CH2CHCHC adsorbate on Mo3Si(110), Si-terminated; rev-vdW-DF2 (remark: this method missed its lab check); energy of formation from CH4(g) and H2(g) 4.05 eV
atomic C adsorbed on Mo/Si-terminated tetragonal MoSi2(110); RPBE//rev-vdW-DF2 (remark: the same calculation in rev-vdW-DF2 missed its lab check); energy of formation from CH4(g) and H2(g) 1.77 eV